Crystal  System  Method  Remark  Result
outward diffusion of N at the Cu(100) surface  the most weakly bound atom of an adsorbed layer of 5.1 N atoms/nm² (3 per cell), with the others left on the surface, from its most stable site 2.15 to 4.3 Å deep to that up to 2.15 Å deep  RPBE + harmonic transition-state theory on rescaled rev-vdW-DF2 geometries and vibrations  not checked against measurements  log₁₀ rate constant (s⁻¹) at 200 °C 2.6; log₁₀ rate constant (s⁻¹) at 300 °C 4.5; log₁₀ rate constant (s⁻¹) at 400 °C 5.7
densified amorphous SiO₂ network  reaction Si-O + H2 → Si-H + H-O of one molecule with one Si-O bond, for one 1.65 Å Si–O bond selected for low product energy, attacked Si coordinated by 4 O, leaving O by 2 Si, Si–O–Si angle 124°  transition-state theory on r²SCAN+rVV10  not checked against measurements; the glass is a bond-switching model; may be several orders of magnitude too high; no tunnelling or back reaction  decadic logarithm of the rate coefficient in s⁻¹ for a molecule in the site neighbouring the bond at 25 °C -21.0; log₁₀ k_eff (effective rate per bond in s⁻¹, equilibrium with 1 bar gas, 25 °C) -30.9
inward diffusion of N at the Ni/Si-terminated NiSi(010) surface  axes b < a < c, the most weakly bound atom of an adsorbed layer of 5.2 N atoms/nm² (3 per cell), with the others left on the surface, from its most stable site on the surface to that up to 2.15 Å deep  r²SCAN+rVV10 + harmonic transition-state theory on rescaled rev-vdW-DF2 geometries and vibrations  not checked against measurements  log₁₀ rate constant (s⁻¹) at 200 °C -15.2; log₁₀ rate constant (s⁻¹) at 300 °C -10.3; log₁₀ rate constant (s⁻¹) at 400 °C -6.8
F diffusion into the Al-terminated Al₃Ti(110) surface  most weakly bound F adatom at a coverage of 5.7 atoms/nm² (4 per cell), the rest remaining adsorbed, from its most stable surface site to its most stable subsurface site within 2.15 Å of the surface  BEEF-vdW + harmonic transition-state theory on rescaled rev-vdW-DF2 geometries and vibrations  not checked against measurements; a lower route may have been missed  log₁₀ rate constant (s⁻¹) at 200 °C -18.8; log₁₀ rate constant (s⁻¹) at 300 °C -13.3; log₁₀ rate constant (s⁻¹) at 400 °C -9.4